HSE06 hybrid DFT predicts that the ordered Cd0.8Hg0.2Te (100) surface (I-4m2, no. 119) (4.6 Å thick film) has an electron affinity (EA) of 3.41 eV.

HISS gives the In4NP3 (11-20) surface (P3m1, no. 156) (4.0 Å thick film) a computed minimum direct band gap of 3.011 eV.

optB88-vdW gives TaSi2 (tantalum disilicide) (P3112, no. 151) a mean density of states in a window of roughly ±0.4 eV centred on EF of 0.299 states/eV per atom.

r2SCAN meta-GGA predicts that Sc5Al3 (P4/mmm) has a mean density of states in a window of roughly ±0.4 eV centred on EF of 0.833 states/eV per atom.